Co2AgSn4 in No. 166
functional: DFT-PBEsol
bulk modulus B: 104 GPa

Cd2Hg3S3Se2 in Imm2, neutral Li interstitial, 30-atom cell, from the pure elements
functional: PET-OMAD-S (machine-learned potential)
ΔEf: -1.25 eV

Cd2Zn2S3Te in No. 160, (11-20) surface, 10.1 Å thick layer
functional: GAM
valence band maximum below the vacuum level: 5.23 eV

Co3Si in Cmcm, (010) surface, 7.3 Å film
functional: PBEsol+DMFT
largest long-lived d-shell local moment in the paramagnetic state: 1.679 Bohr magnetons
maximum instantaneous local moment of a d shell: 1.877 Bohr magnetons